SiH4* → SiH3* + H* on Ru(0001) precovered with 6.9 Cl/nm², 1.02 nm² of surface per periodic cell
functional: harmonic transition-state theory on r²SCAN+rVV10//rev-vdW-DF2
remark: the same calculation in rev-vdW-DF2 missed its lab check on clean surfaces' barriers
log10 of the reverse rate constant in s⁻¹ at 300 °C, per site at unit coverages: 8.9

amorphous Ga-Zn oxide (Ga:Zn = 1:5), Zn atom (bonded to 3 O; to 4 O without the defect; 2.73 Å from the defect) at interstitial H (charge -1; as a hydroxyl; nearest metals Zn at 2.2 Å, Zn at 2.3 Å, Zn at 2.3 Å, Zn at 2.4 Å and Zn at 2.5 Å)
functional: HSE06 on r²SCAN geometries
remark: such values missed their lab check; a learned potential made the glass; it may ionize in a larger cell; metals trap two of the electrons, and in HSE06 such forms are almost never as stable as charge +1
⁶⁷Zn quadrupolar coupling constant C_Q: 22.6 MHz

c-boron nitride, Zn on the B site, spin-polarized, total moment 2 μB at charge state +1 and 1 μB at charge state 0
functional: DD-r²SCAN
remark: such values missed their lab check
PL FWHM (0 K, electron capture, initial charge +1): 0.51 eV

β-Si3N4(0001) surface with 6.0 OH and 6.0 NH groups per nm², Zn atom (in C2H5Zn; bonded to C, and to O of the surface) of the adsorbed product of the step O-H* + ZnEt2 → O-ZnEt* + C2H6, 0.67 nm⁻² coverage
functional: r²SCAN on r²SCAN+rVV10 geometries
remark: the surface is metastable, as it has a lower form; the product may have lower forms
Bader charge on Zn in the ground state: 0.94 e
QTAIM charge of Zn in the presence of the core hole, including the hole's charge: 1.50 e
adsorbate Bader electron gain in the core-hole state (overstates charge transfer): 0.20

ordered ZnSe0.25S0.75 (space group P-43m), Si_i, alloy with an ordered atomic arrangement
functional: HSE06
remark: a lower state may be missing; a charge may not be stable; the guest may have taken a host atom's site; this method missed its lab check
lowest thermodynamically stable charge state: -2 e

splitting of surface-bound AlH(CH3)2 into adsorbed Al(CH3)2 and one hydrogen adatom on the aluminum-terminated (110) face of Al3Ti precovered with 15.0 fluorine atoms per square nanometer, 1.4 nm² of surface per periodic cell
functional: optB88-vdW//rev-vdW-DF2
remark: the same calculation in rev-vdW-DF2 missed its lab check on clean surfaces' barriers; the layer has a lower arrangement that the search missed; the saddle has no imaginary mode on a rigid slab; the surface itself rearranges; may include a further rebuilding of the surface; it binds differently on the clean surface
TS energy shift, covered minus clean surface, gas-referenced: 0.10 eV

interstitial H atom near the interface of Si3N4 with GaN(1-100), 0.0 Å into GaN off interface 2, relaxed to 1 N bond(s) at charge +1 and to 1 Si bond(s) at charge -1
functional: HSE06
remark: one site in one model; one charge is only metastable; the defect moves or rebonds away from this site; the H stays a proton, with its electrons on the stack's own atoms; its depth differs with its charge; this method missed its lab check
E_t − E_v (+1/0), GaN: 4.10 eV
(+1/0) charge transition level below the CBM of GaN: -0.89 eV
(+1/0) charge transition level above the a-Si3N4 VBM: 3.08 eV
CTL (+1/0) depth below the a-Si3N4 CBM: 1.36 eV

tungsten carbide (WC) (space group P-6m2), Ta diffusing by the vacancy mechanism, substitutional on the W site, paired with V_W
functional: r2SCAN
Bader atomic charge of tantalum in the transition-state configuration: 1.90 e
magnetic moment of Ta at the transition state: 0 μ_B
relaxation volume ΔV_rel at the transition state: 2.3 Å^3
shortest Ta-C interatomic distance at the saddle point: 2.19 angstrom
shortest Ta-W interatomic distance at the saddle point: 2.84 angstrom

the gas-phase protolysis RhF6 + HCl → RhClF5 + HF
functional: PW6B95-D3(BJ)//ωB97X-D3(BJ)
remark: the same calculation in ωB97M-V missed its lab check on activation energies; DFT didn't confirm the whole path
H(TS) − H(separated reactants) at 298 K, quartet path, step 2 of 2: -20.4 kJ mol⁻¹

gaseous SeO2(OH), name: hydroxodioxoselenium
functional: G0W0@ωB97X-D3(BJ)//ωB97X-D3(BJ)
remark: not checked against measurements
binding energy of occupied level 1 counted down from the HOMO, degenerate levels counted once: 11.4 eV
binding energy of occupied level 2 counted down from the HOMO, degenerate levels counted once: 11.8 eV
binding energy of occupied level 3 counted down from the HOMO, degenerate levels counted once: 12.2 eV
binding energy of occupied level 4 counted down from the HOMO, degenerate levels counted once: 12.4 eV
binding energy of occupied level 5 counted down from the HOMO, degenerate levels counted once: 12.9 eV
binding energy of occupied level 6 counted down from the HOMO, degenerate levels counted once: 13.2 eV

a shorted capacitor of polar (Pca21) ZrO2 (111) between Ru(0001) electrodes, 6 cation planes thick, hcp Ru strained to fit the film, abrupt single-domain model, polarization counted from cubic fluorite, with 1/2 O added and 1/2 H added for each outermost cation at its top interface, polarized toward the top interface, planes counted from the interface that the polarization points away from
functional: r²SCAN+rVV10
remark: not checked against measurements
out-of-plane polar offset Δz(cation–anion) at cation plane 1: 0.19 angstrom
out-of-plane polar offset Δz(cation–anion) at cation plane 2: 0.21 angstrom
out-of-plane polar offset Δz(cation–anion) at cation plane 3: 0.21 angstrom
out-of-plane polar offset Δz(cation–anion) at cation plane 4: 0.21 angstrom
out-of-plane polar offset Δz(cation–anion) at cation plane 5: 0.20 angstrom
out-of-plane polar offset Δz(cation–anion) at cation plane 6: 0.23 angstrom

interstitial F at the coincidence interface of Al3Sc(111) with N-terminated WC-type TaN(0001), one solute atom per 0.87 nm², matched at 1:4 surface cells, rotated by 0°, TaN strained by -1.6% and -1.6%
functional: r2SCAN
remark: not checked against measurements; an idealized interface, with no sites tried inside the TaN
E_seg,min (bulk interstitial reference in Al3Sc, negative = bound): -1.13 eV

Si(100)-(2×1), with one H on each dimer atom, band of the N-C stretch of CH2 bonded to C and N (mixed with the C-C stretch of CH3 bonded to C; the lower in wavenumber of 2 such; one mode per cell) at the reacting site after the step Si-H* + Hf(NEt2)4 → Si-Hf(NEt2)3* + HNEt2, 1.2 nm² cell
functional: r²SCAN+rVV10
remark: the product may have lower forms
average length of the stretching bonds: 1.460 angstrom
longitudinal interatomic force constant (Cartesian IFC) of the bond: 17.4 eV/Å²
participation of the named motion in the band: 34 %

amorphous In-Ga-Zn oxide (In:Ga:Zn = 1:1:2), O atom (bonded to 2 Ga and 1 Zn; 3.72 Å from the defect) at interstitial H (charge +1; as a hydroxyl; nearest metals Zn at 2.4 Å, Zn at 2.6 Å, Zn at 2.8 Å, Ga at 2.9 Å and In at 3.0 Å)
functional: r2SCAN
remark: such values missed their lab check; a learned potential made the glass; includes a lasting rearrangement of the glass
C_Q (e²qQ/h) of ¹⁷O: 4.69 MHz
EFG tensor asymmetry: 0.34

monoclinic HfO2 (space group P21/c), Sc on Hf's site next to W on Hf's site, charge 0, spin 1/2, about C1 symmetry, nucleus: W with 7 O at 1.90 to 2.22 Å, part of the defect and with the most spin
functional: HSE06
remark: transition-metal guests' couplings missed their lab check; the orbital term is left out, and may be large; the isotropic part lacks core polarization; in a test radical the isotropic part was over 25% off the all-electron value
dipolar hyperfine constant T(¹⁸³W) (A∥ = A_iso + 2T): 34.9 MHz

a free-standing (101) film of 6 cation layers cut from anatase (I41/amd) TiO2, 2×1 cell, bare, doped with 2 Sm for Ti and 1 O vacancy per 39 Å² cell, dopants in the second cation layer
functional: r²SCAN+rVV10
remark: not checked against measurements; the k-mesh can miss a band edge; 4f levels left out
ionisation energy at the face closer to the dopants: 7.13 eV
far-side ionization potential (IP): 7.70 eV
electron affinity E_ea of the film face nearer the dopant atoms: 4.43 eV
E_vac − E_CBM at the far surface: 5.00 eV
calculated band gap (counting any surface states): 2.70 eV

the aqueous cleavage of the Si-Si bond of SiH2F-SiH3 (a cluster model of silicon) by F⁻ with NH4⁺, 3 further explicit waters, etchant at 1 mol/L, its parts already together, associative path
functional: ωB97M-V/SMD//B3LYP-D4
remark: this method missed its lab check
gas-phase electronic contribution to ΔG‡ at 25 °C: 135.6 kJ mol⁻¹
ΔΔG‡_solv (continuum model, 25 °C): -58.7 kJ mol⁻¹
ZPE correction to the activation free energy at 25 °C: -8.4 kJ mol⁻¹
ΔH_therm contribution to ΔG‡(25 °C): 1.8 kJ mol⁻¹
entropic contribution (−TΔS‡) to the Gibbs free energy of activation at 25 °C: -6.2 kJ mol⁻¹

reaction Ni(Me-amd)2(g) + 3 Al(CH3)3(g) → NiAl(s) + 2 Al(Me-amd)(CH3)2(g) + 5 CH3(g), Me-amd: N,N'-dimethylacetamidinate
functional: rev-vdW-DF2
remark: this method missed its lab check, putting depositions too far uphill
reaction energy (electronic): 3.70 eV
reaction free energy at 200 °C with each gas at 1 bar: 1.53 eV
reaction free energy at 300 °C with each gas at 1 bar: 1.16 eV
reaction free energy at 400 °C with each gas at 1 bar: 0.78 eV

luzonite-type Ga0.75Al0.25As, Nb_Ga, alloy with an ordered atomic arrangement
functional: HSE06
d_min(Nb–As), q = +1: 2.51 angstrom
off-centre displacement of the Nb atom at charge +1: 0.02 angstrom
d_min(Nb–As), q = 0: 2.54 angstrom
off-centre displacement of the Nb atom at charge 0: 0.01 angstrom

bare tetragonal SrTiO3(001), SrO-ended, ordered monolayer of the amine C12H27N (R-NH2 → RNH2*, R = dodecyl)
functional: rev-vdW-DF2
remark: not checked against measurements; a small difference, which magnifies errors
reaction energy ΔE_r per molecule inserted into the monolayer (from 3.30 to 4.95 molecules/nm², negative if downhill): -1.7 eV

amorphous In-Ga-O with In:Ga = 1:2, In atom (bonded to 6 O; 3.50 Å from the defect) at interstitial H (charge -1; as H on metal; nearest metals Ga at 1.6 Å, In at 2.5 Å, Ga at 2.7 Å, Ga at 2.8 Å and In at 3.5 Å)
functional: r2SCAN
remark: not checked against measurements; a learned potential made the glass; usually not the lowest form at this charge; includes a lasting rearrangement of the glass; without the cell's charged background, about 0.2 eV higher per unit of positive charge; with the core hole its sign may differ
initial-state chemical shift of the In 1s binding energy from its mean in the defect-free film: -0.68 eV
initial-state In 1s core-level shift (CLS) from the same atom's binding energy in the pristine structure: 0.03 eV

rutile titanium dioxide, Cu_Ti, N↑ − N↓ equivalent to 3 μB at q = 0 and 2 μB at q = -1
functional: HISS + one-dimensional multiphonon theory with HSE06 coupling
remark: the same atoms are lower as another defect; a real capture probably passes through an excited state; depends on the cell's size; the host also self-traps holes; from an extrapolated curve; other routes probably dominate; near or past the s-wave limit, so it only shows fast capture; such values missed their lab check badly, and real capture can be far faster
direct multiphonon hole capture cross-section at 300 K, charge state -1: 1.8e-14 cm²

bixbyite indium oxide, Ir_In, charge +3, spin 3/2, on the In site with 6 O at a mean 2.18 Å, about S6 symmetry, nucleus: Ir with 6 O at 1.93 Å, part of the defect and with the most spin
functional: DD-PBE0 on HSE06 geometries
remark: transition-metal guests' couplings missed their lab check; much of the isotropic part may be the PAW potential's error; the PAW potential made test molecules' isotropic parts too large; the orbital term is left out, and may be large; the isotropic part lacks core polarization
¹⁹³Ir isotropic hyperfine coupling constant A_iso: -69.0 MHz

gaseous Pt(OH)(hfac), name: (hexafluoroacetylacetonato)(hydroxo)platinum
functional: binary-encounter-Bethe (BEB) theory on Hartree-Fock orbitals with an ωB97M-V threshold
remark: not checked against measurements
σ_ion (total, electron impact, 70 eV): 20.4 Å²
σ_ion (total, electron impact, 100 eV): 21.6 Å²
σ_ion (total, electron impact, 200 eV): 19.5 Å²
σ_ion (total, electron impact, 500 eV): 12.7 Å²
σ_ion (total, electron impact, 1000 eV): 8.01 Å²

zinc oxide (ZnO), Vac_O–Mg_Zn, N↑ − N↓ equivalent to 0 μB at q = +2 and 1 μB at q = +1
functional: r2SCAN
remark: one charge is never the lowest (negative U); the pair isn't bound at some charges
ΔQ (+2/+1): 6.50 amu^½ Å
ΔR_max between charge states +2 and +1: 0.50 angstrom

Hf(C5H5)(NMe2)3 on clean tungsten (110), intact molecule, surface coverage 0.88 nm^-2
functional: r²SCAN+rVV10
remark: partly dissociated, with a bond stretched by over 18%
net charge of the adsorbed species by Bader partitioning: -1.15 e
adsorption-induced work function change: -1.50 eV

clean (100)-oriented TiN surface, surface Ti atom (bonded to 5 N, and to C of the adsorbate; 0.1 Å below the adsorbate-free surface's top heavy atom; one of 2 alike) beside intact adsorbed BMe3, 0.86 nm⁻² coverage
functional: PBEsol ΔSCF on r²SCAN+rVV10 geometries
remark: its lab check passed, but had no case like this; its calibration, in a metal, may not carry over
binding energy of the Ti 2p3/2 photoemission line (zero at the Fermi level, calibrated using one measured line): 454.80 eV

amorphous SiO2 with 1.4 free OH per nm², ligand transfer O* + SiF4 → O-SiF3* + F*, which hands F to a top Si atom (originally bonded to 4 O), 1.45 nm² cell
functional: ωB97M-V//r²SCAN+rVV10 with a CCSD(T) cluster correction
remark: not checked against measurements; one patch of a glass that a learned potential made; the site is in a strained three-membered ring; the surface is metastable, as it has a lower form
reactant adsorption energy before reaction (negative means binding): -0.48 eV
reaction energy from the separated reactants to the product: -1.84 eV

HCOOH* dissociation to HCOO* and H* on the Mo(110) surface with 2.3 preadsorbed EtCp ligands per nm², 1.75 nm² of surface per periodic cell
functional: r²SCAN+rVV10//rev-vdW-DF2
remark: the same calculation in rev-vdW-DF2 missed its lab check on clean surfaces' barriers; any barrier to entering the layer is left out
transition-state energy relative to the gas-phase reactant: -1.29 eV

gaseous CuBr2, name: copper dibromide
functional: r²SCAN-D4//ωB97X-D3(BJ)
remark: the double hybrid and the other functionals disagree
adiabatic electron affinity: 3.68 eV

reaction TiBr4* + Al* → TiBr3* + AlBr* on Al-terminated γ-TiAl(110) precovered with 17.5 Al per nm², 1.37 nm² of surface per periodic cell
functional: r²SCAN+rVV10//rev-vdW-DF2
remark: the same calculation in rev-vdW-DF2 missed its lab check on clean surfaces' barriers; the energy of spin polarization is rev-vdW-DF2's; the slab's lower magnetic state isn't used
energy barrier measured from the isolated adsorbed reactants: 0.47 eV
TS energy shift, covered minus clean surface, gas-referenced: 0.84 eV

amorphous phase of GeS2, reaction Ge-S + H2S → Ge-SH + H-S of one molecule with one Ge-S bond, attack at the Ge of one GeS4 unit, 2.21 Å bond taken as typical, leaving S shared by 2 Ge with a bridging angle of 98°
functional: r²SCAN on r²SCAN+rVV10 geometries
remark: barely checked against measurements; a learned potential made the glass; probably about 0.2 eV too low, to judge by coupled cluster on molecules
energy of the transition state with respect to the separated reactants (free molecule and glass): 1.68 eV
activation energy relative to the molecule's lowest-energy state next to the bond: 1.03 eV